[DFT-PBEsol] HfFeSi (Pnma), on the lattice of HfPdSi: mean distance to the nearest neighbour = 2.491 Å, mean distance from the Fe site to its 12 nearest neighbours = 2.786 Å
[DFT-PBEsol] MgZnO2 (P-6m2), +2% biaxial (0001) strain at constant perpendicular cell length: mean distance to the nearest neighbour = 2.046 Å, shortest distance from O to its first shell of neighbours = 2.046 Å, longest distance from O to its first shell of neighbours = 2.141 Å